Calculated properties

- interstitial O at the 180° domain wall on (010) in polar orthorhombic (Pca21) Hf0.5Zr0.5O2, opposite sign of tetragonal distortion in the two domains, no polar-layer offset, local Pbca structure, cations layered along [001], defect of charge -2 at fractional coordinates (0, 0, 0.5) of the paraelectric parent, wall area 53 Å² per defect, oxygen crosses the cation plane as the wall moves: r2SCAN on r2SCAN+rVV10 geometries (remark: not checked against measurements) domain-wall propagation barrier in the absence of the defect, at equal wall area 0.774 eV